BaMg2V2O8 (I41/acd) by Boltzmann equation in r2SCAN+U → off-diagonal share of the phonon thermal conductivity at 300 K in an r2SCAN+U BTE calculation 23.51 %, average phonon linewidth-to-frequency ratio at 300 K from the Boltzmann transport equation with r2SCAN+U 1.80 %
Rh2TeO6 (Pnnm) by Boltzmann equation in r2SCAN+U → off-diagonal share of the phonon thermal conductivity at 300 K in an r2SCAN+U BTE calculation 1.07 %, lattice thermal conductivity anisotropy κ_max/κ_min at 300 K (r2SCAN+U) 1.49, smallest principal value of the r2SCAN+U lattice thermal conductivity tensor at 300 K 27.15 W/(m K), average frequency-normalised phonon broadening at 300 K at the r2SCAN+U level 0.7 %, κ_l,avg (300 K, phonon BTE, r2SCAN+U) 33.17 W/(m K)
α-manganese sulfate by Boltzmann equation in r2SCAN+U → off-diagonal share of the phonon thermal conductivity at 300 K in an r2SCAN+U BTE calculation 8.00 %, average frequency-normalised phonon broadening at 300 K at the r2SCAN+U level 2.8 %
Ba4Mn3O10 (Cmce) by Boltzmann equation in r2SCAN+U → off-diagonal share of the phonon thermal conductivity at 300 K in an r2SCAN+U BTE calculation 13.44 %, average phonon linewidth-to-frequency ratio at 300 K from the Boltzmann transport equation with r2SCAN+U 1.85 %
Li4Zn(AsO4)2 (P21/c) by Boltzmann equation in r2SCAN+U → off-diagonal share of the phonon thermal conductivity at 300 K in an r2SCAN+U BTE calculation 7.00 %, average frequency-normalised phonon broadening at 300 K at the r2SCAN+U level 1.8 %
Cu11V6O26 (P-1) by Boltzmann equation in r2SCAN+U → off-diagonal share of the phonon thermal conductivity at 300 K in an r2SCAN+U BTE calculation 32.90 %, average frequency-normalised phonon broadening at 300 K at the r2SCAN+U level 3.9 %
Co3(P2O7)2 (P21/c) by Boltzmann equation in r2SCAN+U → off-diagonal share of the phonon thermal conductivity at 300 K in an r2SCAN+U BTE calculation 25.86 %, average frequency-normalised phonon broadening at 300 K at the r2SCAN+U level 3.2 %
CuGeO3 (R-3) by Boltzmann equation in r2SCAN+U → off-diagonal share of the phonon thermal conductivity at 300 K in an r2SCAN+U BTE calculation 13.49 %, average phonon linewidth-to-frequency ratio at 300 K from the Boltzmann transport equation with r2SCAN+U 1.73 %
Na2Cu5Si4O14 (P-1) by Boltzmann equation in r2SCAN+U → off-diagonal share of the phonon thermal conductivity at 300 K in an r2SCAN+U BTE calculation 9.67 %, average frequency-normalised phonon broadening at 300 K at the r2SCAN+U level 2.0 %
CuZn2(AsO4)2 (P-1) by Boltzmann equation in r2SCAN+U → off-diagonal share of the phonon thermal conductivity at 300 K in an r2SCAN+U BTE calculation 5.11 %, average phonon linewidth-to-frequency ratio at 300 K from the Boltzmann transport equation with r2SCAN+U 1.99 %
VO (Pmmn) by Boltzmann equation in r2SCAN+U → off-diagonal share of the phonon thermal conductivity at 300 K in an r2SCAN+U BTE calculation 0.17 %, average frequency-normalised phonon broadening at 300 K at the r2SCAN+U level 0.5 %
NiSb2O4 (P42/mbc) by Boltzmann equation in r2SCAN+U+rVV10 → off-diagonal share of the phonon thermal conductivity at 300 K in an r2SCAN+U BTE calculation 13.00 %, average phonon linewidth-to-frequency ratio at 300 K from the Boltzmann transport equation with r2SCAN+U 2.30 %
Mg2MnF6 (P-31m) by Boltzmann equation in r2SCAN+U → off-diagonal share of the phonon thermal conductivity at 300 K in an r2SCAN+U BTE calculation 5.05 %, average frequency-normalised phonon broadening at 300 K at the r2SCAN+U level 1.7 %
SrCu(PO4)F (P212121) by Boltzmann equation in r2SCAN+U → off-diagonal share of the phonon thermal conductivity at 300 K in an r2SCAN+U BTE calculation 40.74 %, average frequency-normalised phonon broadening at 300 K at the r2SCAN+U level 4.4 %
mcbirneyite (copper(II) orthovanadate) by Boltzmann equation in r2SCAN+U → off-diagonal share of the phonon thermal conductivity at 300 K in an r2SCAN+U BTE calculation 15.00 %, average phonon linewidth-to-frequency ratio at 300 K from the Boltzmann transport equation with r2SCAN+U 4.00 %
MgPt3O6 (Cmmm) by Boltzmann equation in r2SCAN+U → off-diagonal share of the phonon thermal conductivity at 300 K in an r2SCAN+U BTE calculation 0.62 %, r2SCAN+U Boltzmann-transport phonon thermal conductivity anisotropy factor (highest/lowest direction) at T = 300 K 1.70, minimum over directions of the lattice thermal conductivity κ_l at 300 K from Boltzmann transport using r2SCAN with a Hubbard U correction 22.71 W/(m K), average phonon linewidth-to-frequency ratio at 300 K from the Boltzmann transport equation with r2SCAN+U 1.00 %, average lattice thermal conductivity at 300 K (r2SCAN+U) 30.7 W/(m K)
Cu2MgO3 (Pmmn) by Boltzmann equation in r2SCAN+U → off-diagonal share of the phonon thermal conductivity at 300 K in an r2SCAN+U BTE calculation 1.85 %, average frequency-normalised phonon broadening at 300 K at the r2SCAN+U level 1.5 %
Cu2FeO4 (Imma) by Boltzmann equation in r2SCAN+U → off-diagonal share of the phonon thermal conductivity at 300 K in an r2SCAN+U BTE calculation 12.99 %, average phonon linewidth-to-frequency ratio at 300 K from the Boltzmann transport equation with r2SCAN+U 2.98 %
MgMo2O5 (Cmcm) by Boltzmann equation in r2SCAN+U → off-diagonal share of the phonon thermal conductivity at 300 K in an r2SCAN+U BTE calculation 6.95 %, average frequency-normalised phonon broadening at 300 K at the r2SCAN+U level 3.0 %